Computed values

a bilayer of α-In2Se3 (fourfold side up) on α-In2Se3 (fourfold side down) sliding from AbBcA BaCcB to AbBcA CbAaC stacking, at +4% biaxial strain, sites lettered from the bottom, anions in capitals | r²SCAN+rVV10 (remark: not checked against measurements; a change to the β form may be easier than sliding) | sliding barrier ΔE: 29.53 meV per unit cell | interlayer sliding barrier per unit area: 1.943 meV/Å^2
bilayer of α-In2Se3-type In2S3 (fourfold side up) on α-In2Se3-type In2S3 (fourfold side down) sliding from AbBcA BaCcB to AbBcA CbAaC stacking, site order: bottom to top, uppercase = anion | optB86b-vdW (remark: not checked against measurements; a layer's own planes slip at some shifts, so it may keep its form only by symmetry; sensitive to the choice of valence shells; a change to the β form may be easier than sliding) | sliding barrier ΔE: 22.44 meV per unit cell | interlayer sliding barrier per unit area: 1.719 meV/Å^2
R-stacked bilayer MoSe₂ sliding from the AbA BcB to the AbA CaC configuration, out-of-plane pressure of 1 GPa, stacking labeled bottom to top, anions in uppercase | optB86b-vdW (remark: not checked against measurements; sensitive to the choice of valence shells) | sliding barrier ΔE: 23.64 meV per unit cell | interlayer sliding barrier per unit area: 2.520 meV/Å^2 | maximum interlayer shear stress: 670 MPa